Simulation summary

At the r2SCAN+rVV10 level, Cs3AuCl [P21/m] shows a magnetic moment of 0.0 μB/atom.
According to r²SCAN, CsIrHF6 [P1, No. 1] has a magnitude of the spin contribution to the iridium magnetic moment in the presence of SOC of 0.21 μ_B and a net spin moment with SOC of 0.45 μB per formula unit.
According to r2SCAN with HSE06 band edges, a native zinc interstitial (Zn_i) in ordoñezite (zinc antimonate) (Δμ at the growth limit of lowest defect ΔHf) (remark: further charges may be stable) has a formation energy (EF = Eg/2) of -0.59 eV.
According to r2SCAN+rVV10, Ba6AuP2 [C2/m, No. 12] has a gold electric field gradient (Vzz) of 18.5 ×10²¹ V/m², an EFG asymmetry (Au) of 0.28, an Au quadrupolar coupling constant CQ (absolute value) of 245 MHz, a highest zero-field quadrupole resonance frequency of the Au nuclei of 124 MHz and an EFG asymmetry (P) of 0.06.
At the r²SCAN level, neptunium arsenide [Fm-3m, No. 225] shows a Np-6d N(EF) per eV per Np atom of 0.14, a Np-5f N(EF) per eV per Np atom of 0.094, an As-4s N(EF) per eV per As atom of 0.001 and an As-4p N(EF) per eV per As atom of 0.030.
At the r2SCAN with spin–orbit coupling level, Fe6NiPd5 [Immm] shows a Ni orbital moment for magnetization along the b axis of 0.049 μ_B and a m_orb(Ni) for M ∥ c of 0.052 μ_B.
At the r2SCAN with spin–orbit coupling level, Fe2Co3Ga [P-3m1, No. 164] shows a MAE/V of -0.0002 MJ/m³ and a magnetic anisotropy ΔE of 0.00 meV per magnetic atom.
According to r²SCAN, the Mössbauer hyperfine parameters of 193Ir in V4Mn3Ir [Pmmm, No. 47] has a ΔEQ(Ir) of 1.64 mm/s, an iridium electric field gradient (Vzz) of 10.2 ×10²¹ V/m² and an EFG asymmetry (Ir) of 0.49.
According to r²SCAN, TiIr2Pd [P4/mmm, No. 123] has an iridium electric field gradient (Vzz) of 8.50 ×10²¹ V/m² and an EFG asymmetry (Ir) of 0.44.
According to r²SCAN, Na2PdPtIn4 [Amm2, No. 38] has a platinum electric field gradient (Vzz) of 11.5 ×10²¹ V/m² and an EFG asymmetry (Pt) of 0.85.
According to r2SCAN+U+rVV10, RbMnH2Cl8 [P-1, No. 2] has a DOS effective mass md* of the conduction band of 4.7 m_e, an electron effective density of states (Nc) at room temperature of 2.5e+20 cm^-3, a gap to the next-higher conduction band in the same spin channel of 0.62 eV, a mh of 1.3 m_e, a valence-band density-of-states effective mass of 3.1 m_e and a 300 K effective density of valence-band states NV of 1.4e+20 cm^-3.
According to r²SCAN, Na2Au2Zn [Immm, No. 71] has an Au quadrupolar coupling constant CQ (absolute value) of 451 MHz and a highest zero-field quadrupole resonance frequency of the Au nuclei of 242 MHz.
According to r²SCAN, the Mössbauer hyperfine parameters of 193Ir in Y2IrCu3Ga4 [P-4m2, No. 115] has a ΔEQ(Ir) of -2.10 mm/s, an iridium electric field gradient (Vzz) of -13.6 ×10²¹ V/m² and an EFG asymmetry (Ir) of 0.00.
According to r²SCAN, CrRh8Pt2 [C2/m] has a platinum electric field gradient (Vzz) of -1.17 ×10²¹ V/m² and an EFG asymmetry (Pt) of 0.27.
According to r2SCAN+rVV10, SrHgTc2O8 [P-3m1] has a Hg quadrupolar coupling constant CQ (absolute value) of 5.08 MHz, a highest zero-field quadrupole resonance frequency of the Hg nuclei of 2.54 MHz, a technetium electric field gradient (Vzz) of -0.33 ×10²¹ V/m², an EFG asymmetry (Tc) of 0.00, a Tc quadrupolar coupling constant CQ (absolute value) of 1.04 MHz and a highest zero-field quadrupole resonance frequency of the Tc nuclei of 0.173 MHz.
At the r²SCAN level, SrZnPu2N4 [Cmcm] shows a strontium electric field gradient (Vzz) of -2.56 ×10²¹ V/m², an EFG asymmetry (Sr) of 0.41, a Sr quadrupolar coupling constant CQ (absolute value) of 18.9 MHz, a highest zero-field quadrupole resonance frequency of the Sr nuclei of 3.11 MHz, a zinc electric field gradient (Vzz) of -3.68 ×10²¹ V/m² and an EFG asymmetry (Zn) of 0.51.
According to r²SCAN, the 197Au Mössbauer spectrum of Ca4Pd7Au6 [Im-3m] has a ΔEQ(Au) of -2.05 mm/s, a gold electric field gradient (Vzz) of -19.3 ×10²¹ V/m² and an EFG asymmetry (Au) of 0.00.
At the r²SCAN level, K2CrH5 [P4/mmm, No. 123] shows a minimum spin-wave velocity of 2.1 km/s.
At the r²SCAN level, the Mössbauer hyperfine parameters of 193Ir in RhIrAsO6 [P-31c, No. 163] shows a ΔEQ(Ir) of 1.96 mm/s, an iridium electric field gradient (Vzz) of 12.7 ×10²¹ V/m² and an EFG asymmetry (Ir) of 0.00.
At the r2SCAN+rVV10 level, RuVSe4 [P1, No. 1] shows a distance between the nearest vanadium and selenium atoms of 2.35 angstrom and a distance between the nearest ruthenium and selenium atoms of 2.43 angstrom.
At the G₀W₀@r2SCAN level, zircon lutetium orthovanadate (geometry: r2SCAN) shows a theoretical Eg (direct) of 4.90 eV. As measured, it has a band gap of 3.8 eV (single crystal).
At the r²SCAN level, MoPt9Zn2 [P4/mmm, No. 123] shows a TCW of 102 K.
At the r2SCAN with spin–orbit coupling level, TaCo [Pnma] shows a Ta orbital moment for magnetization along the b axis of 0.005 μ_B.
At the r2SCAN with spin–orbit coupling level, holes in monoclinic Li2SnO3 [C2/c] shows a peak τ-scaled power factor σS²/τ at 600 K of 51 ×10¹⁰ W/(m K² s) and a peak τ-scaled power factor σS²/τ at 900 K of 52 ×10¹⁰ W/(m K² s).
At the HSE level, Pb2TmSbO6 [C2/c, No. 15] (remark: 4f levels left out) shows a bandgap calculated with spin–orbit coupling (SOC) of 3.64 eV and a theoretical direct gap Eg,dir with spin-orbit coupling included of 3.64 eV.
At the r2SCAN with spin–orbit coupling level, Ag2SiSe3 [P2_1/c, No. 14] (remark: The undoped crystal's own electrons and holes change the coefficient by 10 μV/K or more up to 10¹⁸ per cm³ at 900 K, and the second set's often at heavier doping and lower temperature too. Those values hang on the gap, and on giving electrons and holes the same relaxation time. r2SCAN usually makes a gap too narrow. HSE06 gives these bands a gap of 1.68 eV) shows a thermopower S (undoped, T = 600 K) of -782 μV K⁻¹.
At the r2SCAN with spin–orbit coupling level, CaFe3Si2 [P6_3/mmc, No. 194] shows a MAE/V of 0.34 MJ/m³, a magnetic anisotropy ΔE of 0.067 meV per magnetic atom, a magnetic anisotropy field HK of 1.2 T, a magnetic hardness parameter √(K/(μ₀M_s²)) of 0.90 and a theoretical maximum energy product of 107 kJ/m³.
At the r2SCAN with HSE06 band edges level, W vacancy in Ba3W2O9 [R-3c] (in the growth that favours it most) shows a formation energy (charge -2, Fermi level at VBM) of 10.08 eV, a formation energy (charge -3, Fermi level at VBM) of 13.27 eV, a formation energy (charge -4, Fermi level at VBM) of 16.67 eV, a formation energy (charge -5, Fermi level at VBM) of 20.32 eV and a formation energy (charge -6, Fermi level at VBM) of 23.70 eV.
At the r2SCAN+U level, GdCrO4 [I4122] shows a u_rms of Gd along c at 298 K of 0.062 angstrom, a r.m.s. amplitude of thermal vibration of Gd transverse to the c-axis at T = 298 K of 0.074 angstrom, a u_rms of Cr along c at 298 K of 0.058 angstrom, a r.m.s. amplitude of thermal vibration of Cr transverse to the c-axis at T = 298 K of 0.073 angstrom, a u_rms of O along c at 298 K of 0.085 angstrom and a r.m.s. amplitude of thermal vibration of O transverse to the c-axis at T = 298 K of 0.104 angstrom.
At the r²SCAN level, LaPtAg [Pnma] shows an EFG asymmetry (Ag) of 0.13.
According to DD-RSH-CAM, O vacancy in AgMoSbO6 [P-31c] (remark: further charges may be stable; The perfect crystal gains by a distortion that a defect or a carrier set off in another calculation, so it is probably unstable at 0 K, and these numbers are for the undistorted form) has a trap depth Ec − Et (2+/1+) of 0.86 eV.
At the r²SCAN level, CuInSeS [R3m, No. 160] shows a u_rms of S along c at 298 K of 0.109 angstrom and a r.m.s. amplitude of thermal vibration of S transverse to the c-axis at T = 298 K of 0.105 angstrom.